Simulation summary

## rutile-structured TiO2 with Ti-site Si substitution (1 in 8 f.u.), stress-free, space group C2/m, the ideal rutile cell's axes a ≤ b, single domain at 0 K and fixed strain
DFT (PBEsol) results
remark: the same calculation in r2SCAN+rVV10 missed its lab check; undoped rutile TiO2 comes out much too soft
ΔD/(ε0 ΔE) along c between E = ±1 MV/cm: 137
polarization change ΔP along c under an applied field of 1 MV/cm: 12.07 μC/cm2
charged energy density for a c-axis field of 1 MV/cm: 5.74 J/cm³